Calculated properties

We ran r2SCAN on ScRh2Cu (space group P4/mmm) and found that its elastic stiffness C11 is 231 GPa, its elastic stiffness C12 is 141 GPa, its elastic stiffness C13 is 155 GPa, its elastic stiffness C33 is 210 GPa, its elastic stiffness C44 is 91.8 GPa and its elastic stiffness C66 is 102 GPa.